First-principles data

When Mo on the Ga site (Mo$_{\mathrm{Ga}}$) in zincblende gallium arsenide (space group F$\bar{4}$3m, cubic) (defect conc. 1E20/cm3, q = +1, 2 unpaired e⁻, excl. free-carrier scattering) is calculated with PBEsol (partly with r2SCAN force constants) + T-matrix and Boltzmann transport (remark: the same calculation in r2SCAN missed its lab check on dopants that give free carriers; the defect's scattering is probably a little low; leaves out scattering by the defect's spin or reorientation; from a small supercell, whose images affect the defect strongly), the lattice thermal conductivity at 200 K is 37.1 W/(m K), the lattice thermal conductivity at 400 K is 19.7 W/(m K) and the lattice thermal conductivity at 600 K is 13.2 W/(m K).
When Mg on the Zn site (Mg$_{\mathrm{Zn}}$) in zincblende zinc selenide (space group F$\bar{4}$3m, cubic) (charge q = 0, n$_{def}$ = 1×10²⁰ cm⁻³) is calculated with r2SCAN + T-matrix and Boltzmann transport (remark: this method missed its lab check), the lattice thermal conductivity at 200 K is 25.7 W/(m K), the lattice thermal conductivity at 400 K is 12.1 W/(m K) and the lattice thermal conductivity at 600 K is 7.55 W/(m K).
When As at an interstitial site (As$_{\mathrm{i}}$) in diamond (carbon) (defect charge +2, spin moment 1 μ$_B$, 1×10²⁰ defects per cm³, phonon-electron scattering not included) is calculated with r2SCAN + T-matrix and Boltzmann transport (remark: this method missed its lab check on dopants that give free carriers; leaves out scattering by the defect's spin or reorientation), the lattice thermal conductivity at 200 K is 648 W/(m K), the lattice thermal conductivity at 400 K is 338 W/(m K) and the lattice thermal conductivity at 600 K is 309 W/(m K).
We ran PBEsol (partly with r2SCAN force constants) + T-matrix and Boltzmann transport on O on P's site in zinc-blende GaP (space group F-43m) (charge -1, no free-carrier scattering, 1e20 defects/cm³) (remark: the same calculation in r2SCAN missed its lab check on dopants that give free carriers; the defect's scattering is probably a little low; from a small supercell, whose images affect the defect strongly) and found that its lattice thermal conductivity at 200 K is 58.0 W/(m K), its lattice thermal conductivity at 400 K is 31.8 W/(m K) and its lattice thermal conductivity at 600 K is 22.4 W/(m K).
We ran HSE06 (partly with r2SCAN force constants) + T-matrix and Boltzmann transport on Hf on In's site in zinc-blende InP (space group F-43m) (charge +1, no free-carrier scattering, 1e20 defects/cm³) (remark: the same calculation in r2SCAN missed its lab check on dopants that give free carriers; the defect's scattering is probably a little low) and found that its lattice thermal conductivity at 200 K is 45.3 W/(m K), its lattice thermal conductivity at 400 K is 25.9 W/(m K) and its lattice thermal conductivity at 600 K is 18.0 W/(m K).
We ran r2SCAN + T-matrix and Boltzmann transport on Co on the Ga site (Co$_{\mathrm{Ga}}$) in beta-gallium oxide (space group C2/m, monoclinic) (octahedral Ga position, charge q = 0, defect density 1e20 cm⁻³, isotropic average) (remark: this method missed its lab check) and found that its lattice thermal conductivity at 200 K is 29.9 W/(m K), its lattice thermal conductivity at 400 K is 13.0 W/(m K) and its lattice thermal conductivity at 600 K is 8.43 W/(m K).
When As at an interstitial site (As$_{\mathrm{i}}$) in c-boron nitride (-1 charge state, 1 × 10²⁰ defects per cm³, excluding phonon scattering by free carriers) is calculated with r2SCAN + T-matrix and Boltzmann transport (remark: this method missed its lab check on dopants that give free carriers; the defect's scattering is probably a little low), the lattice thermal conductivity at 200 K is 415 W/(m K), the lattice thermal conductivity at 400 K is 222 W/(m K) and the lattice thermal conductivity at 600 K is 193 W/(m K).
When Ta on the B site (Ta$_{\mathrm{B}}$) in zincblende boron phosphide (space group F$\bar{4}$3m, cubic) (neutral defect with 2 unpaired electrons, concentration 1 × 10²⁰ cm⁻³) is calculated with HSE06 (partly with r2SCAN force constants) + T-matrix and Boltzmann transport (remark: the same calculation in r2SCAN missed its lab check; leaves out scattering by the defect's spin or reorientation; from a small supercell, whose images affect the defect strongly), the lattice thermal conductivity at 200 K is 143 W/(m K), the lattice thermal conductivity at 400 K is 93.2 W/(m K) and the lattice thermal conductivity at 600 K is 74.2 W/(m K).